DFT results

We ran r2SCAN+D3(BJ) on Sb at the N position (SbN) in In4NP2As in No. 25 (1 in 4) and found that its average DOS within approximately ±0.4 eV of the Fermi level is 0.069 states/eV per atom.
We ran HSE06 on a neutral Xe interstitial in YbIn in Pm-3m (32-atom cell) and found that its average DOS within approximately ±0.4 eV of the Fermi level is 0.409 states/eV per atom.